First-principles data

Fe on Ga's site next to O on N's site in wurtzite GaN [P63mc] (charge +1, spin 5/2, about Cs symmetry, nucleus: Fe with 3 N at 1.94 Å and 1 O at 2.03 Å, part of the defect and with the most spin) was studied in HSE06 (remark: transition-metal guests' couplings missed their lab check; the orbital term is left out, and may be large), where its smallest-magnitude eigenvalue of the iron-57 hyperfine A-tensor equals -13.8 MHz, its ⁵⁷Fe hyperfine principal value of intermediate magnitude equals -13.9 MHz, its ⁵⁷Fe hyperfine A-tensor principal value (largest in magnitude) equals -14.1 MHz and its ⁵⁷Fe Fermi contact hyperfine term due to core spin polarization equals -27.4 MHz.
Within HSE06, a Zn-on-Ga substitution complexed with a Fe-on-Ga substitution in beta-Ga$_{2}$O$_{3}$ (charge -1, spin 5/2, on the Ga site with 4 O at a mean 1.84 Å and the Ga site with 6 O at a mean 2.00 Å, about C1 symmetry, nucleus: Fe with 6 O at 1.88 to 2.17 Å, part of the defect and with the most spin) (remark: transition-metal guests' couplings missed their lab check; the orbital term is left out, and may be large) is found to have a smallest-magnitude eigenvalue of the iron-57 hyperfine A-tensor of -19.9 MHz, a ⁵⁷Fe hyperfine principal value of intermediate magnitude of -20.1 MHz, a ⁵⁷Fe hyperfine A-tensor principal value (largest in magnitude) of -20.2 MHz and a ⁵⁷Fe Fermi contact hyperfine term due to core spin polarization of -29.7 MHz.